DFT results

r²SCAN+rVV10 predicts that planar-constrained hexagonal h-GaN with 8.33% of the cations replaced by Gd (lattice-matched in plane to wurtzite (0001), biaxially strained by +3%, one SQS supercell (Ga44Gd4N48)) has a cell volume normalised by the number of cation sites of 23.16 Å³, a lattice parameter ratio c/a of 1.446 and a σ∥ (mean in-plane stress, tensile positive) of -3.8 GPa. r²SCAN+rVV10 predicts that orthorhombic Pca2_1 HfO2 with La and Ti on 12.5% and 6.25% of the cation sites and compensating V_O on 3.12% of the O sites (zero stress, single Hf26La4Ti2O62 SQS cell, homogeneous polarization switching with polar and spacer layers interchanged) (remark: the polar phase is strongly distorted; the band's highest image may be no saddle) has a transition-state volume per cation of 34.35 Å³ and a theoretical energy band gap (at the transition state) of 3.56 eV. r²SCAN+rVV10 predicts that Sc-doped wurtzite GaN with Sc on 20.8% of cation sites (zero external stress, single Ga38Sc10N48 SQS cell, concerted ferroelectric switching via layered hexagonal geometry) has a transition-state volume per cation of 22.90 Å³, a ratio of lattice constants c/a at the transition state of 1.350 and a theoretical energy band gap (at the transition state) of 1.97 eV. r²SCAN+rVV10 predicts that GaN:Be,O (rock salt, Be cation fraction 2.08%, O anion fraction 2.08%) (relaxed lattice parameters and positions (zero stress), one Ga47BeN47O SQS, no configurational averaging) has a cell volume normalised by the number of cation sites of 18.62 Å³. r²SCAN+rVV10 gives polar orthorhombic (Pca21) ZrO2 with Ca on 3.12% of the cation sites and Ta on 6.25% of the cation sites (zero stress, single Zr29Ta2CaO64 SQS cell, homogeneous polarization switching with polar and spacer layers interchanged) (remark: the band's highest image may be no saddle; another path to the same state is lower) a transition-state volume per cation of 36.61 Å³ and a theoretical energy band gap (at the transition state) of 4.67 eV. r²SCAN+rVV10 gives polar orthorhombic (Pca21) ZrO2 with B on 6.25% of the cation sites and compensating vacancies on 1.56% of the O sites (stress-free, one quasi-random Zr30B2O63 cell, uniform polarization reversal with oxygen crossing the cation planes, through Pbcm) a transition-state volume per cation of 33.14 Å³ and a theoretical energy band gap (at the transition state) of 4.05 eV. r²SCAN+rVV10 gives planar-constrained hexagonal h-ZnO with 33.3% of the cations replaced by Be (relaxed lattice parameters and positions (zero stress), one Zn32Be16O48 SQS, no configurational averaging) a cell volume normalised by the number of cation sites of 20.10 Å³ and a lattice parameter ratio c/a of 1.488. r²SCAN+rVV10 gives t-phase ZrO2 (P42/nmc) with 18.8% Nd (cation-site basis) and 4.69% compensating O vacancies (O-site basis) (relaxed lattice parameters and positions (zero stress), one Zr26Nd6O61 SQS, no configurational averaging) (remark: the tetragonal cell is distorted, and is tetragonal only on average; nearer to cubic than to tetragonal) a cell volume normalised by the number of cation sites of 34.93 Å³. r²SCAN+rVV10 predicts that Pca2₁ Hf0.5Zr0.5O2 with 6.25% Y on cation sites, compensated by vacancies on 1.56% of O sites (on a (111) polar-phase template at 0% epitaxial strain, in its own energetically favored orientation, one Hf15Zr15Y2O63 quasirandom configuration) has a cell volume normalised by the number of cation sites of 33.88 Å³ and a σ∥ (mean in-plane stress, tensile positive) of 0.2 GPa. r²SCAN+rVV10 predicts that Gd-doped wurtzite GaN with Gd on 33.3% of cation sites ((0001) film, +3% biaxial strain, one Ga32Gd16N48 SQS) has a cell volume normalised by the number of cation sites of 27.66 Å³, a lattice parameter ratio c/a of 1.482, a mean wurtzite u value of 0.4012 and a σ∥ (mean in-plane stress, tensile positive) of 6.6 GPa. r²SCAN+rVV10 gives Ge-doped polar orthorhombic ZrO2 (Pca2₁) with Ge on 6.25% of cation sites ((001)-oriented film at -3% biaxial strain, single Zr30Ge2O64 special quasirandom structure, lowest unconstrained polarization-switching path found for 32 formula units) a transition-state volume per cation of 32.53 Å³ and a theoretical energy band gap (at the transition state) of 4.35 eV. r²SCAN+rVV10 predicts that Pca2₁ ZrO2 with 3.12% Ca on cation sites, compensated by vacancies on 1.56% of O sites (on a (111) polar-phase template at +1% epitaxial strain, in its own energetically favored orientation, one Zr31CaO63 quasirandom configuration) has a cell volume normalised by the number of cation sites of 34.45 Å³ and a σ∥ (mean in-plane stress, tensile positive) of 3.3 GPa. r²SCAN+rVV10 predicts that polar orthorhombic (Pca21) Hf0.5Zr0.5O2 ((001) film at +2% biaxial strain, one quasi-random Hf16Zr16O64 cell, uniform polarization reversal through the tetragonal structure) (remark: the tetragonal structure is no minimum here, so the path may pass by others) has a transition-state volume per cation of 34.55 Å³ and a theoretical energy band gap (at the transition state) of 4.84 eV. r²SCAN+rVV10 predicts that Pca2₁ ZrO2 with 6.25% Al on cation sites, compensated by vacancies on 1.56% of O sites ((111) film with εxx = εyy = 0% in the film plane, one Zr30Al2O63 SQS supercell, homogeneous reversal via space group Pbcm, O atoms traversing the cation planes) has a transition-state volume per cation of 33.01 Å³ and a theoretical energy band gap (at the transition state) of 3.76 eV. r²SCAN+rVV10 predicts that P21/c-HfO2 (polar-phase (111) in-plane lattice, ε∥ = -3%, this phase in its lowest-energy epitaxial orientation) (remark: the monoclinic phase is strongly distorted) has a cell volume normalised by the number of cation sites of 33.76 Å³ and a σ∥ (mean in-plane stress, tensile positive) of -6.7 GPa. r²SCAN+rVV10 gives wurtzite Al0.67Sc0.33N carrying Mg on the cation sublattice at 4.17% site occupancy and O on the anion sublattice at 4.17% site occupancy (zero stress, single Al30Sc16Mg2N46O2 SQS, lowest-energy unconstrained switching path found, 48 f.u. reversed) a transition-state volume per cation of 22.06 Å³, a ratio of lattice constants c/a at the transition state of 1.277 and a theoretical energy band gap (at the transition state) of 2.05 eV. r²SCAN+rVV10 gives Lu-doped wurtzite GaN with Lu on 8.33% of cation sites ((0001) film, +3% biaxial strain, Ga44Lu4N48 SQS cell, homogeneous polarization switching via the h-BN-like structure) a transition-state volume per cation of 22.74 Å³, a ratio of lattice constants c/a at the transition state of 1.438 and a theoretical energy band gap (at the transition state) of 1.86 eV. r²SCAN+rVV10 gives polar orthorhombic (Pca21) ZrO2 with Ce on 6.25% of the cation sites ((001) film at 0% biaxial strain, one quasi-random Zr30Ce2O64 cell, uniform polarization reversal with the polar and spacer layers swapping roles) a transition-state volume per cation of 34.44 Å³ and a theoretical energy band gap (at the transition state) of 2.61 eV. r²SCAN+rVV10 gives polar orthorhombic (Pca21) Hf0.5Zr0.5O2 with Si on 3.12% of the cation sites and uncompensated vacancies on 1.56% of the O sites (stress-free, one quasi-random Zr16Hf15SiO63 cell, uniform polarization reversal with the polar and spacer layers swapping roles) (remark: the band's highest image may be no saddle) a transition-state volume per cation of 35.83 Å³ and a theoretical energy band gap (at the transition state) of 1.76 eV. r²SCAN+rVV10 predicts that ZrO2 (polar orthorhombic, Pca2_1) with Al on 6.25% of cation sites and O-site vacancies of which 1.56% of O sites are compensating and 1.56% uncompensated (zero stress, single Zr30Al2O62 SQS cell, homogeneous polarization switching with polar and spacer layers interchanged) has a transition-state volume per cation of 33.66 Å³ and a theoretical energy band gap (at the transition state) of 1.31 eV. r²SCAN+rVV10 predicts that polar orthorhombic (Pca21) ZrO2 with Y on 12.5% of the cation sites and Ta on 12.5% of the cation sites (stress-free, one quasi-random Zr24Y4Ta4O64 cell, uniform polarization reversal with the polar and spacer layers swapping roles) (remark: another path to the same state is lower) has a transition-state volume per cation of 36.81 Å³ and a theoretical energy band gap (at the transition state) of 4.61 eV. r²SCAN+rVV10 predicts that the P21/c monoclinic phase of Hf0.5Zr0.5O2 with Sc dopants at 6.25% of cation sites and charge-neutralizing O vacancies at 1.56% of sites (on a (111) polar-phase template at 0% epitaxial strain, in its own energetically favored orientation, one Hf15Zr15Sc2O63 quasirandom configuration) (remark: the monoclinic phase is strongly distorted) has a cell volume normalised by the number of cation sites of 35.16 Å³ and a σ∥ (mean in-plane stress, tensile positive) of 3.2 GPa. r²SCAN+rVV10 gives antipolar Pbca Hf0.5Zr0.5O2 co-doped with 12.5% La and 6.25% Ce on the cation sublattice and charge-compensated by 3.12% vacancies on the O sublattice (relaxed lattice parameters and positions (zero stress), one Hf13Zr13La4Ce2O62 SQS, no configurational averaging) (remark: the antipolar phase is strongly distorted) a cell volume normalised by the number of cation sites of 35.15 Å³. r²SCAN+rVV10 predicts that polar orthorhombic (Pca21) ZrO2 with Ba on 3.12% of the cation sites and Ta on 6.25% of the cation sites (relaxed lattice parameters and positions (zero stress), one Zr29Ta2BaO64 SQS, no configurational averaging) has a cell volume normalised by the number of cation sites of 34.22 Å³ and a mean polar off-site displacement of the anion sublattice from fluorite of 0.293 Å. r²SCAN+rVV10 predicts that t-phase Hf0.5Zr0.5O2 (P42/nmc) with 6.25% Cr (cation-site basis) and 1.56% compensating O vacancies (O-site basis) (relaxed lattice parameters and positions (zero stress), one Hf15Zr15Cr2O63 SQS, no configurational averaging) (remark: the tetragonal cell is distorted, and is tetragonal only on average) has a cell volume normalised by the number of cation sites of 33.38 Å³ and a net cell spin moment with initial moments aligned parallel of 6 μ_B. r²SCAN+rVV10 gives AlN in the zinc blende structure with hafnium occupying 4.17% of the cation sites and carbon 4.17% of the anion sites (relaxed lattice parameters and positions (zero stress), one Al46Hf2C2N46 SQS, no configurational averaging) a cell volume normalised by the number of cation sites of 21.26 Å³. r²SCAN+rVV10 gives Pca2₁ HfO2 with 3.12% Ca on cation sites, compensated by vacancies on 1.56% of O sites ((001) film, +3% biaxial strain, one Hf31CaO63 SQS) a cell volume normalised by the number of cation sites of 34.74 Å³, a mean polar off-site displacement of the anion sublattice from fluorite of 0.235 Å and a σ∥ (mean in-plane stress, tensile positive) of 11.4 GPa. r²SCAN+rVV10 predicts that layered hexagonal (held flat) Al0.67Sc0.33N with Be on 18.8% of the cation sites and compensating vacancies on 6.25% of the N sites (stress-free, one quasi-random Al23Sc16Be9N45 cell) has a cell volume normalised by the number of cation sites of 21.38 Å³ and a lattice parameter ratio c/a of 1.250. r²SCAN+rVV10 predicts that In-doped wurtzite GaN with In on 41.7% of cation sites (relaxed lattice parameters and positions (zero stress), one Ga28In20N48 SQS, no configurational averaging) has a cell volume normalised by the number of cation sites of 25.83 Å³, a lattice parameter ratio c/a of 1.623 and a mean wurtzite u value of 0.3775. r²SCAN+rVV10 predicts that polar orthorhombic (Pca21) Hf0.5Zr0.5O2 with In on 12.5% of the cation sites and Nb on 12.5% of the cation sites (relaxed lattice parameters and positions (zero stress), one Hf12Zr12In4Nb4O64 SQS, no configurational averaging) has a cell volume normalised by the number of cation sites of 33.42 Å³ and a mean polar off-site displacement of the anion sublattice from fluorite of 0.283 Å. r²SCAN+rVV10 gives Y-doped wurtzite GaN with Y on 16.7% of cation sites ((0001) film, -2% biaxial strain, one Ga40Y8N48 SQS) a cell volume normalised by the number of cation sites of 23.91 Å³, a lattice parameter ratio c/a of 1.656, a mean wurtzite u value of 0.3749 and a σ∥ (mean in-plane stress, tensile positive) of -7.0 GPa. r²SCAN+rVV10 gives Pca2₁ Hf0.5Zr0.5O2 with 12.5% Lu on cation sites, compensated by vacancies on 3.12% of O sites (stress-free, single Hf14Zr14Lu4O62 special quasirandom structure, collective polarization reversal through the nonpolar tetragonal intermediate) a transition-state volume per cation of 33.80 Å³ and a theoretical energy band gap (at the transition state) of 4.23 eV.